Calculated properties

We ran ωB97M-V//r²SCAN+rVV10 on the reaction Mo(CO)6 → Mo(CO)5* + CO at a full inhibitor layer of butylphosphonic acid (bound by BuPO3H2 + OH* → PC4H10O3* + H2O; 3.4 per nm²), less one molecule per cell, on amorphous SiO2 film surface with an areal OH density of 4.1/nm² (1.45 nm² periodic slab model) (remark: not checked against measurements; from a constrained structure, not a true saddle; one patch of a glass that a learned potential made; the slab has a lower form) and found that its transition-state energy (relative to the separated reactants) is 1.11 eV, its activation barrier (from the adsorbed state) is 2.10 eV and its shift of the transition-state energy by the inhibitor (inhibited less uninhibited surface, each at its best site) is 0.89 eV.

We ran rev-vdW-DF2//r²SCAN+rVV10 on the reaction Ru(EtCp)* + H2 → RuH(EtCp)* + H* (with that H on an atom that held the fragment) on amorphous Si3N4 with 4.3 NH2 and 4.3 NH per nm², carrying the product of N-H* + Ru(EtCp)(dmpd) → N-Ru(EtCp)* + Hdmpd (1.16 nm² periodic slab model) (remark: not checked against measurements; a higher saddle may lie on the way; an unconfirmed saddle; its edge-sharing tetrahedra may be unusually reactive; one patch of a glass that a learned potential made; the precursor's own reaction is doubtful; the reference surface relaxed to a lower form; the slab has a lower form) and found that its transition-state energy (relative to the separated reactants) is 0.75 eV.

We ran optB88-vdW//r²SCAN+rVV10 on the reaction Ru(EtCp)2 → C14H17Ru* + H* (by C-H scission; Ru(EtCp)2 = bis(ethylcyclopentadienyl)ruthenium) at a full inhibitor layer of methanesulfonic acid (bound by MeSO3H → CH3SO3* + ½ H2; 5.7 per nm²) on Ru(0001) (clean surface) (1.57 nm² periodic slab model) (remark: not checked against measurements; an inhibitor lifts off the surface, over an unknown barrier; includes a rearrangement of the surface; the inhibitors move aside, over an unknown barrier) and found that its transition-state energy (relative to the separated reactants) is 1.09 eV, its activation barrier (from the adsorbed state) is 2.07 eV and its shift of the transition-state energy by the inhibitor (inhibited less uninhibited surface, each at its best site) is 2.77 eV.

When the reaction ZrCp(NMe2)3 → C11H22N3Zr* + H* (by C-H scission; ZrCp(NMe2)3 = (cyclopentadienyl)tris(dimethylamido)zirconium) at a full inhibitor layer of aniline (bound by aniline → C6H6N* + ½ H2; 2.0 per nm²) on W(110) (clean surface) (1.48 nm² periodic slab model) is calculated with rev-vdW-DF2//r²SCAN+rVV10 (remark: not checked against measurements), the transition-state energy (relative to the separated reactants) is -0.32 eV, the shift of the transition-state energy by the inhibitor (inhibited less uninhibited surface, each at its best site) is 2.64 eV and the reaction energy (from the separated reactants to the adsorbed products) is -0.98 eV.

When the reaction O-H* + Hf(NMe2)4 → O-Hf(NMe2)3* + HNMe2 (Hf(NMe2)4 = tetrakis(dimethylamido)hafnium) at a full inhibitor layer of butylphosphonic acid (bound by BuPO3H2 + OH* → PC4H10O3* + H2O; 3.3 per nm²) on amorphous HfO2 film surface with an areal OH density of 6.7/nm² (1.19 nm² periodic slab model) is calculated with r²SCAN+rVV10 (remark: not checked against measurements; from a constrained structure, not a true saddle; one patch of a glass that a learned potential made), the transition-state energy (relative to the separated reactants) is 1.36 eV, the activation barrier (from the adsorbed state) is 2.15 eV and the shift of the transition-state energy by the inhibitor (inhibited less uninhibited surface, each at its best site) is 3.42 eV.

When the reaction [C2H3O2]* + Mo(C6H6)2 → [C2H3O2]Mo(C6H6)* + C6H6 at a full inhibitor layer of acetic acid (bound by AcOH + OH* → C2H3O2* + H2O; 5.4 per nm²), less one molecule per cell, on amorphous Al2O3 film surface with an areal OH density of 7.2/nm² (1.11 nm² periodic slab model) is calculated with optB88-vdW//r²SCAN+rVV10 (remark: not checked against measurements; a lower path may exist; a structure isn't fully relaxed; from a constrained structure, not a true saddle; one patch of a glass that a learned potential made; the constraint may raise the top; the reference layer relaxed to a lower form; the slab has a lower form; the true top may be higher), the transition-state energy (relative to the separated reactants) is 1.33 eV.